DFT results

Task: estimate the r2SCAN+D4, averaged at 300 K result for Li2BiSeBr3 (R3m).
Answer: mean hole mass 2.27 mₑ